Within MACE-MPA-0 (machine-learned potential), BiTaSe4 (C2/m) (remark: doubtful: it includes the strain energy of another functional's geometry) is found to have a formation energy of -0.5 eV/atom.